Ca₂GeS₄ (space group No. 70), (0 0 1) surface plane, 3.8 Å slab by HSE06+BSE => exciton binding energy (lowest direct state) 1.535 eV, lowest dipole-allowed exciton energy 2.367 eV
Co₇Rh₃ (space group No. 38) by PBEsol+DMFT => long-time d-shell moment in the paramagnet (maximum over sites) 0.833 μB, largest instantaneous d-shell magnetic moment 1.660 μB, quasiparticle mass enhancement 1/Z 2.048